DFT results

RPBE predicts that the (100) face of As41 Ge1 Os1 Re17 (Cm) has a ΔE_H (RPBE) of -0.30 eV.

RPBE predicts that the (001) face of K1 Mo5 S8 Se2 (P-1) (slab: large) has a ΔE_H (RPBE) of 0.00 eV, an OH adsorption energy (RPBE) of 1.19 eV and a RPBE adsorption energy of H relative to that of OH of -1.19 eV.